Formula & System & Method & Shortest bond from adsorbate O to surface Ru [Å] \\
\hline
additional O adatom on Ru(0001) already carrying 10.1 O atoms/nm² & slab cell with a surface area of 1.59 nm² & rev-vdW-DF2 & 2.02 \\